Calculated properties

crystal  case  theory  remark  surface stress component parallel to the 7.50 Å lattice vector (positive = tensile) [N/m]  surface stress ⊥ 7.50 Å cell edge (+ tensile, − compressive) [N/m]  magnitude of the surface shear stress along the 7.50 Å cell edge [N/m]
vacuum-separated Hf0.5Zr0.5O2 (211) slab containing 5 cation planes and constructed from the antipolar orthorhombic structure (space group Pbca)  orientation given for a 10.0 Å × 5.2 Å × 5.1 Å cell, alternating hafnium and zirconium planes, biaxial strain ε = +3%, bare surfaces  r²SCAN+rVV10  not checked against measurements; it may have no barrier to the lower form; only metastable  -0.75  -3.42  2.36